First-principles data

SiC [P-6m2] by DFT (PBE) (remark: doubtful: it includes the strain energy of another functional's geometry) => energy relative to the P63mc phase 1305 meV atom⁻¹
15R-zinc monosulfide by SevenNet-l3i5 (machine-learned potential) => energy relative to the P63mc phase 1.79 meV atom⁻¹
WC-type MoN [P-6m2] by PBE+D2 (remark: doubtful: it includes the strain energy of another functional's geometry) => energy relative to the P63mc phase 109.2 meV atom⁻¹